Calculated properties

* Si2N2O (Cmc21), P on Si's site next to P on Si's site, charge -1, spin 1/2, about C1 symmetry, nucleus: P with 1 O at 1.62 Å and 1 N at 1.73 Å, part of the defect and with the most spin: DD-PBE0 on HSE06 geometries (remark: this charge is never the stable one; the isotropic part lacks core polarization) isotropic ³¹P hyperfine coupling constant 237 MHz, ³¹P dipolar HFC A_dip (A∥ = A_iso + 2A_dip) 298 MHz
* In-Ga-Zn oxide (amorphous, 5:1:3 metal atomic ratio), O atom (bonded to 2 In and 2 Zn; to 1 In and 2 Zn without the defect; 3.80 Å from the defect) at an O vacancy holding one H (charge -1; as H on metal; the missing O was bonded to 4 In; nearest metals In at 1.7 Å, In at 1.8 Å, In at 2.2 Å, In at 2.4 Å and Zn at 3.2 Å): r2SCAN (remark: not checked against measurements; a learned potential made the glass; it may ionize in a larger cell; metals trap two of the electrons, and in HSE06 such forms are almost never as stable as charge +1; without the cell's charged background, about 0.2 eV higher per unit of positive charge; with the core hole its sign may differ) initial-state ΔBE(O 1s) vs. the O mean in the defect-free film -0.07 eV, defect-induced initial-state shift in the O 1s binding energy of the same atom 0.28 eV
* amorphous phase of WO₃, one N2 molecule, min.-energy site, 1 cell, d(center–nearest atom) = 2.98 Å in pristine glass, min. contact d(N···O) = 2.84 Å: rev-vdW-DF2 on r²SCAN+rVV10 geometries (remark: not checked against measurements; a learned potential made the glass; its cells are open ones, with large voids) dissolution energy (referenced to the free gas, negative if favorable) -0.26 eV
* bixbyite In2O3 (Ia-3), Ag on In's site, charge -1, spin 1/2, on the In site with 6 O at a mean 2.19 Å, about C2 symmetry, nucleus: In with 6 O at 2.15 to 2.23 Å, 3.34 Å from the atom with the most spin, mean of 2 alike: r²SCAN on HSE06 geometries quadrupolar coupling constant C_Q of ¹¹⁵In -96.8 MHz, local spin population from Voronoi analysis -0.002 electrons
* copper diffusion along the coincidence-site-lattice interface between iridium (111) and titanium-terminated TiN(111), 16:13 coincidence cell, rotation angle 13.9°, TiN strained by 0.8% and 0.8%: PBEsol (remark: the same calculation in r2SCAN missed its lab check; an idealized interface) energy difference between substitutional Cu and the most stable state of Cu there 0.00 eV
* La,H-codoped polar orthorhombic ZrO₂ (Pca2₁) with La on 6.25% of cation sites and H on 3.12% of anion sites, zero external stress, single Zr₃₀La₂O₆₂H₂ SQS cell, lowest-lying free (unconstrained) switching path found, 32-f.u. cell: r²SCAN+rVV10 cell volume per cation at the saddle point 34.17 Å³, calculated electronic band gap (at the transition state) 4.2 eV
* amorphous In-Zn-O with In:Zn = 1:1, O atom (bonded to 3 In and 1 Zn; 3.74 Å from the defect) at interstitial H (charge +1; as a hydroxyl; nearest metals Zn at 2.2 Å, In at 2.6 Å, In at 2.7 Å, In at 2.7 Å and In at 2.9 Å): LAK on r²SCAN geometries (remark: such values missed their lab check; a learned potential made the glass) ¹⁷O NMR quadrupolar coupling parameter C_Q -2.90 MHz
* H-terminated Si(110) (one H per surface Si atom), reaction Si-H* + AlMe3 → Si-AlMe2* + CH4 (ligand exchange on a hydrogen-ended surface), computational cell spanning 1.25 nm^2: r²SCAN+rVV10 ZPVE correction to ΔE‡ referenced to the adsorbed reactants -0.02 eV, zero-point energy correction to the transition-state energy relative to the separated reactants 0.04 eV, ZPE correction to the pre-reaction adsorption energy 0.05 eV, ZPE contribution to ΔE_rxn (separated products relative to separated reactants) 0.09 eV
* hydroxylated monoclinic HfO2(-111), with 2.3 terminal OH and 2.3 bridging OH per nm², Br atom (in Br3Si; bonded to Si) of reacted SiBr4 (split into Br3Si (on Hf and O) and Br (on Hf)), coverage 0.76 per nm²: r²SCAN ΔSCF on r²SCAN+rVV10 geometries (remark: its lab check passed, but had no case like this; other products may be lower) Br 3d5/2 core-level binding energy (CLBE, from the surface's pre-adsorption vacuum level, aligned to one measured peak) 73.88 eV
* reaction Ru(C6H6)* → Ru(cyclo[CCHCHCHCHCH])* + H* on Ru(10-15): harmonic transition-state theory on optB88-vdW//rev-vdW-DF2 (remark: the same calculation in rev-vdW-DF2 missed its lab check on barriers; an adsorbate's ring lies on the surface, and has nearly left its metal; the barrier may be too low, as DFT didn't follow the whole path) log10 of the reverse rate coefficient in s⁻¹ per surface site at 300 °C, for unit coverages of the reacting species 5.3
* fluorinated monoclinic ZrO2(-111), with 18.0 F per nm², band of the antisymmetric Zr-F stretch of F bonded to three Zr (mixed with the Zr-F stretch of F bonded to two Zr; one mode per cell), 1.3 nm² cell: rev-vdW-DF2 mean internuclear distance r of the bonds taking part in the stretch 2.085 Å
* HCHO* → HCO* + H* step on rhodium(111) carrying 2.5 preadsorbed N,N'-dimethylacetamidinate (Me-amd) ligands per nm², 1.57 nm² cell, Me-amd: N,N'-dimethylacetamidinate: r²SCAN+rVV10//rev-vdW-DF2 (remark: the same calculation in rev-vdW-DF2 missed its lab check on clean surfaces' barriers; the slab's lower magnetic state isn't used) barrier height from the adsorbed reactant to the transition state 0.07 eV, reverse E_a relative to isolated adsorbed products 0.68 eV